Formula  Symmetry  Theory  Result
CuRhBr6  C2/m  r2SCAN+rVV10  Cu–Br nearest-neighbor distance 2.40 Å; Rh–Br nearest-neighbor distance 2.45 Å
Y3P2Se  Immm  r2SCAN meta-GGA  Y–P nearest-neighbor distance 2.79 Å; Y–Se nearest-neighbor distance 2.85 Å
AgPO3  Pnma  r2SCAN meta-GGA  P–O nearest-neighbor distance 1.49 Å; Ag–O nearest-neighbor distance 2.18 Å
La6InSb2Te3  C2/m  r2SCAN+rVV10  La–In nearest-neighbor distance 3.21 Å; La–Sb nearest-neighbor distance 3.21 Å; La–Te nearest-neighbor distance 3.28 Å
ScNi2Pt  P4/mmm  r2SCAN meta-GGA  Ni–Pt nearest-neighbor distance 2.68 Å; Sc–Ni nearest-neighbor distance 2.68 Å
Fr2RbHgF6  Fm-3m  r2SCAN meta-GGA  Hg–F nearest-neighbor distance 2.18 Å; Rb–F nearest-neighbor distance 2.64 Å; Fr–F nearest-neighbor distance 3.42 Å
Sr2NiIrO6  P21/c  r2SCAN+U  Ir–O nearest-neighbor distance 1.93 Å; Ni–O nearest-neighbor distance 2.04 Å; Sr–O nearest-neighbor distance 2.53 Å
La4RhSe2S  P2/m  r2SCAN+rVV10  La–Rh nearest-neighbor distance 2.85 Å; La–S nearest-neighbor distance 2.94 Å; La–Se nearest-neighbor distance 3.04 Å
C13H17NO3  P-1  r2SCAN+rVV10  H–N nearest-neighbor distance 1.06 Å; C–H nearest-neighbor distance 1.08 Å; C–O nearest-neighbor distance 1.27 Å; shortest C–C distance 1.34 Å
Nb2Co3Ir  P6_3/mmc  r2SCAN meta-GGA  shortest Co–Co distance 2.31 Å; Co–Ir nearest-neighbor distance 2.51 Å; Nb–Co nearest-neighbor distance 2.80 Å
SbP (antimony monophosphide)  C2  r2SCAN+rVV10  shortest P–P distance 2.19 Å; Sb–P nearest-neighbor distance 2.62 Å
ErPtZn  Pnma  r2SCAN meta-GGA  Pt–Zn nearest-neighbor distance 2.65 Å; Er–Pt nearest-neighbor distance 2.86 Å